First-principles data

Compound	Space group	Functional	Remark	Highest Γ-point phonon frequency [cm^-1]
tetragonal RhTa5	No. 123	PET-OMAD-S (machine-learned potential)	without LO-TO splitting	180
orthorhombic Ca2O4V	No. 55	PET-OMat-S (machine-learned potential)	without LO-TO splitting	682